First-principles data

1. SnTiZrSiO8 (No. 119): RPBE (remark: doubtful: it includes the strain energy of another functional's geometry) mixing energy relative to Zr2SnSiO8 and Ti2SnSiO8 in the I-4m2 structure 32.40 meV/atom